First-principles data

* tetragonal V<sub>3</sub>Te<sub>2</sub> in I4/mmm, #139, phosphorus incorporated on the tellurium sublattice (P<sub>Te</sub>), sublattice concentration 1/10: r²SCAN (remark: doubtful: it includes the strain energy of another functional's geometry) substitution energy E<sub>sub</sub> -0.5 eV